Computed values

[HSE06] NbTa₃AsP₃ [No. 8]: calculated energy gap = 0.00 eV
[GW (G0W0@HSE06)] stannite Cu2ZnSiTe4 [I-42m], at 1.5 GPa: calculated energy gap = 1.16 eV [expt.: Cu2ZnSiTe4 (stannite, I-42m) at ambient pressure: band gap 1.47 eV (300 K, direct)]
[r2SCAN0] rubidium lanthanum bismuth sulfide Rb₂LaBiS₄ [No. 10]: calculated energy gap = 3.49 eV
[HSE06] Zn₂CdMgTeSe₃ [No. 8]: calculated energy gap = 2.17 eV
[vdW-DF3-opt2] scandium iridium nickel boride ScIr₂NiB [No. 123]: calculated energy gap = 0.00 eV
[B3LYP] half-Heusler PdYSb, biaxially strained by -3.6% in the (001) plane, cell otherwise fixed: calculated energy gap = 0.86 eV
[HSE06] Ca₃In₂Al intermetallic [No. 65]: calculated energy gap = 0.00 eV
[HSE06] cesium rubidium magnesium bromide CsRb₂MgBr₅ [No. 71], -1.5% isotropic strain within the (100) plane: calculated energy gap = 4.99 eV
[WC] Ca₃S₂Te [No. 164], -2.25% isotropic strain within the (0001) plane: calculated energy gap = 0.91 eV
[HSE06] potassium chloride KCl₃ [No. 166]: calculated energy gap = 3.97 eV
[HSE06] strontium lead oxide Sr₃PbO₄ [No. 221]: calculated energy gap = 2.17 eV
[HSE12s] TiRhIr₂Al₈ intermetallic [No. 123]: calculated energy gap = 0.00 eV